Computed values

PBEsol predicts that bulk diffusion of Cu in Rh (remark: the same calculation in r2SCAN missed its lab check) has an activation energy of diffusion, E_a, with any defect formation energy included of 3.78 eV. r2SCAN predicts that O GB diffusion in fcc Ir (along the Σ7 (321)[-111] symmetric tilt GB) (remark: this method missed its lab check) has an E_a along [-111], with any defect formation energy included of 1.20 eV, an E_a along [1-45], with any defect formation energy included of 1.56 eV, an activation energy in the easiest direction minus the bulk value of -1.66 eV and an activation energy in the easiest direction minus the bulk value, plus the segregation energy of -2.78 eV. r2SCAN predicts that B diffusion in bulk hcp Ru (remark: this method missed its lab check) has an activation energy of diffusion, E_a, with any defect formation energy included of 1.75 eV. RPBE predicts that Co diffusion in bulk Cu (remark: the same calculation in r2SCAN missed its lab check) has an activation energy of diffusion, E_a, with any defect formation energy included of 1.84 eV. RPBE predicts that sulfur diffusion along the Σ9 (114)[1-10] symmetric tilt grain boundary in bcc Mo (remark: the same calculation in r2SCAN missed its lab check; may depend on the cell's width) has an E_a along [22-1], with any defect formation energy included of 2.93 eV, an activation energy in the easiest direction minus the bulk value of -1.54 eV and an activation energy in the easiest direction minus the bulk value, plus the segregation energy of -4.09 eV.